First-principles data

| compound | symmetry | method | remark | formation enthalpy [eV/atom] |
|---|---|---|---|---|
| LuCuAl4Ge2 | R-3m | PBEsol | - | -0.33 |
| U3Ru2NiAl3 | P-62m | PBEsol | - | -0.26 |
| Ta6PdPt | Pm-3 | r2SCAN | - | -0.31 |
| Ba3HfMn2O9 | P3m1 | rSCAN | doubtful: it includes the strain energy of another functional's geometry | -2.94 |